Computed values

DFT (r2SCAN) gives CTaTi (P3m1) a formation energy of -0.72 eV/atom.

r2SCAN+rVV10 predicts that xenotime-type AsLuO4 (remark: doubtful: it includes the strain energy of another functional's geometry) has a formation energy of -2.66 eV/atom.

DFT (PBE) predicts that Ti2NbRu3 (P4/mmm) (remark: doubtful: it includes the strain energy of another functional's geometry) has a formation energy of -0.56 eV/atom.

PET-MAD-S 1.6 (machine-learned potential) gives B2AsSb (P-4m2) a formation energy of 0.15 eV/atom.

DFT (PBE) predicts that T2-MgAl2C2 (P-3m1) (remark: doubtful: it includes the strain energy of another functional's geometry) has a formation energy of -0.10 eV/atom.

DFT (PBEsol) gives CdO3Pb (R-3c) a formation energy of -0.83 eV/atom.

DFT (LDA) gives PbSnSe2 (R-3m) (remark: doubtful: it includes the strain energy of another functional's geometry) a formation energy of -0.48 eV/atom.

DFT (r2SCAN) gives AlC2Hf (P-6m2) a formation energy of -0.15 eV/atom.

PET-OMAD-S (machine-learned potential) predicts that Al2InP2Sb (I-4m2) has a formation energy of -0.26 eV/atom.

PW91 gives ordered Sc0.5In0.5N (R-3m) (remark: doubtful: it includes the strain energy of another functional's geometry) a formation energy of -1.03 eV/atom.

DFT (PBE) predicts that RuS2 (P4_2/mnm) has a formation energy of -0.25 eV/atom. Experiment gives RuS2 (Pa-3) a formation enthalpy of -47 kcal/mol (298 K).

DFT (PBEsol) gives AsCa2Cl (R-3m) a formation energy of -1.68 eV/atom.

DFT (r2SCAN) predicts that TaNbN2 (Pmm2) has a formation energy of -1.34 eV/atom.

DFT (PBEsol) predicts that MoVN2 (P-6m2) has a formation energy of -0.83 eV/atom.

DFT (PBEsol) predicts that Co2MoRh (P4/mmm) has a formation energy of -0.07 eV/atom.

DFT (PBEsol) gives ordered Sc0.5Al0.5N (R-3m) a formation energy of -1.67 eV/atom.

PET-OMat-S (machine-learned potential) gives hexagonal NNi3 a formation energy of 0.01 eV/atom.

DFT (PBEsol) gives Si2As2O (Cmc21) a formation energy of -0.69 eV/atom.

DFT (LDA) gives InBNAs (R3m) a formation energy of -0.21 eV/atom.

DFT (PBEsol) predicts that In3STe2 (P-3m1) has a formation energy of -0.32 eV/atom.

optB86b-vdW gives TeZn (R3m) a formation energy of -0.41 eV/atom. Measurements on TeZn (zincblende, F-43m) find a formation enthalpy of -120.5 kJ/mol (298 K).

DFT (PBEsol) gives InAl2As3 (P3m1) a formation energy of -0.33 eV/atom.

PET-OMAD-S (machine-learned potential) gives Au7Nb (Im-3m) a formation energy of 0.13 eV/atom.

DFT (PBEsol) predicts that TaNbN (P4/nmm) has a formation energy of -0.82 eV/atom.

r2SCAN+rVV10 gives PtRh (R-3m) (remark: doubtful: it includes the strain energy of another functional's geometry) a formation energy of 0.00 eV/atom.

DFT (PBEsol) predicts that HfTiN2 (P-6m2) has a formation energy of -1.80 eV/atom.

DFT (PBE) gives B6La (Pm-3m) a formation energy of -0.56 eV/atom. As measured, B6La (Pm-3m) has a formation enthalpy of -400 kJ/mol (cubic hexaboride).

DFT (PBE) predicts that Al3Ag (P4/mmm) has a formation energy of -0.01 eV/atom.

PET-OMat-S (machine-learned potential) predicts that ordered YSc0.5Al0.5N2 (R-3m) has a formation energy of -1.56 eV/atom.

DFT (PBEsol) predicts that Ti2CO (R-3m) has a formation energy of -1.89 eV/atom.

PET-OMat-S (machine-learned potential) gives SeZn (P6_3/mmc) a formation energy of -0.39 eV/atom. Measurements on SeZn (zincblende, F-43m) find a formation enthalpy of -163.2 kJ/mol (300 K).

DFT (r2SCAN) predicts that WZrTi2N2 (Amm2) has a formation energy of -1.10 eV/atom.